Computed values

Tm3Pt3Ga8 (Immm), (010) surface
functional: r2SCAN meta-GGA
γ_surf: 1.35 J/m^2

LuZr₂NiPt₂Sn₂Bi (No. 20), (311)-oriented surface, no spin
functional: r2SCAN meta-GGA
remark: may be polar
γ_surf: 1.61 J/m^2

AlTaO4 (P3121), (10-11) surface
functional: r2SCAN meta-GGA
γ_surf: 1.04 J/m^2

Ni3Ga2Al (P-3m1), (0001) surface, no spin
functional: r2SCAN meta-GGA
γ_surf: 1.54 J/m^2

ordered Ba₀.₂₅Sr₀.₇₅Te₀.₅Se₀.₅ (No. 129), (112)-oriented surface
functional: r2SCAN+rVV10
γ_surf: 0.53 J/m^2

TaC (No. 139), (118)-oriented surface
functional: r2SCAN meta-GGA
γ_surf: 0.98 J/m^2
observed: TaC (phase not stated): mean surface energy 1.29 J/m² (1373 K)

Sr₂Mg₂Sb₂Te (No. 166), (011̄8)-oriented surface
functional: r2SCAN+rVV10
γ_surf: 0.65 J/m^2

WB4 (P63/mmc), (10-12) surface
functional: r2SCAN meta-GGA
γ_surf: 3.40 J/m^2

TiSn6O8 (I-4), (123) surface
functional: r2SCAN+rVV10
γ_surf: 0.58 J/m^2

type-VII clathrate SrB₃C₃, (221)-oriented surface
functional: r2SCAN meta-GGA
γ_surf: 1.18 J/m^2

ordered TlInSe₀.₅S₁.₅ (No. 42), (100)-oriented surface
functional: r2SCAN+rVV10
γ_surf: 0.31 J/m^2

SrLaMgTaO₆ (No. 4), (101)-oriented surface
functional: r2SCAN meta-GGA
γ_surf: 1.50 J/m^2

Ca₃SnTe₄ (No. 221), (310)-oriented surface
functional: r2SCAN+rVV10
γ_surf: 0.55 J/m^2

RuIr₃Ga₄ (No. 229), (321)-oriented surface
functional: r2SCAN meta-GGA
γ_surf: 1.93 J/m^2

ZrIr (No. 63), (111)-oriented surface
functional: r2SCAN meta-GGA
γ_surf: 1.79 J/m^2

MnCo2B (Pnma), (011) surface
functional: r2SCAN meta-GGA
γ_surf: 2.63 J/m^2

La₂O₂Te (No. 139), (103)-oriented surface
functional: r2SCAN+rVV10
γ_surf: 0.84 J/m^2

MgCdAs4 (P2221), (110) surface
functional: r2SCAN meta-GGA
γ_surf: 0.59 J/m^2

Ni₃Ru₂Al₆ (No. 71), (100)-oriented surface, no spin
functional: r2SCAN meta-GGA
γ_surf: 2.01 J/m^2

VTc₂Ge (No. 225), (100)-oriented surface
functional: r2SCAN+rVV10
γ_surf: 3.10 J/m^2

Gd₈AuGa₇O₂₄ (No. 2), (110)-oriented surface
functional: r2SCAN meta-GGA
γ_surf: 1.11 J/m^2

CaCu5-type LaNi5 (P6/mmm), (11-20) surface
functional: r2SCAN meta-GGA
γ_surf: 1.90 J/m^2

Ta₆FeIr (No. 200), (210)-oriented surface
functional: r2SCAN meta-GGA
γ_surf: 2.99 J/m^2

CaAlCrO₄ (No. 2), (001)-oriented surface
functional: r2SCAN meta-GGA
γ_surf: 1.27 J/m^2

RbCuZrS3 (Cmcm), (011) surface
functional: r2SCAN meta-GGA
γ_surf: 0.47 J/m^2

LiSr₂TaO₅ (No. 74), (101)-oriented surface
functional: r2SCAN meta-GGA
γ_surf: 0.94 J/m^2

Ba₃HgNb₂O₉ (No. 164), (101̄2)-oriented surface
functional: r2SCAN meta-GGA
remark: may be polar
γ_surf: 1.05 J/m^2

MgHf₂N₃ (No. 62), (010)-oriented surface
functional: r2SCAN meta-GGA
γ_surf: 1.53 J/m^2

HfMo7 (C2/m), (021) surface
functional: r2SCAN meta-GGA
γ_surf: 3.00 J/m^2

Zr₆N₅ (No. 12), (131)-oriented surface
functional: r2SCAN meta-GGA
γ_surf: 1.56 J/m^2

V₆Ni₁₆Si₇ G-phase, (110)-oriented surface
functional: r2SCAN meta-GGA
γ_surf: 2.24 J/m^2

Ti₇O₁₃ (No. 12), (101)-oriented surface
functional: r2SCAN meta-GGA
γ_surf: 0.65 J/m^2